Simulation summary

- NiSeS [#166], atomically thin sheet, 2 layers: PBEsol+DMFT largest screened d-shell local moment in the paramagnetic phase 0.144 μ_B, largest instantaneous d-shell magnetic moment 1.101 μ_B, mass enhancement m*/m 1.246